Ga4AlAs2P2Sb in Cm by SevenNet-l3i5 (machine-learned potential) -> volume per atom 24 Å³/atom
cubic strontium hafnium oxide by PET-MAD-S 1.6 (machine-learned potential) -> volume per atom 14 Å³/atom
Bi3SbTe6 in Cm by PET-OMAD-S+D3(BJ) (machine-learned potential) -> volume per atom 31 Å³/atom
WPSb in Cmc21 by GGA-PBEsol -> volume per atom 18 Å³/atom